Simulation summary

With r2SCAN, we obtain for CrMn2Fe5 (I4/mmm) a mean atoms-in-molecules (AIM) charge on Cr of 0.43 e, a mean atoms-in-molecules (AIM) charge on Mn of 0.19 e and a mean atoms-in-molecules (AIM) charge on Fe of -0.16 e.
Calculations on Ag5As (Cmmm) with r2SCAN yield a mean atoms-in-molecules (AIM) charge on Ag of 0.07 e and a mean atoms-in-molecules (AIM) charge on As of -0.34 e.
Calculations on Ni₂BiS (Pmma) with r2SCAN+rVV10 yield a mean atoms-in-molecules (AIM) charge on Ni of 0.11 e, a mean atoms-in-molecules (AIM) charge on Bi of 0.51 e and a mean atoms-in-molecules (AIM) charge on S of -0.72 e.
With r2SCAN, we obtain for LaZn₁₁ (I4₁/amd) a mean atoms-in-molecules (AIM) charge on La of 1.43 e and a mean atoms-in-molecules (AIM) charge on Zn of -0.13 e.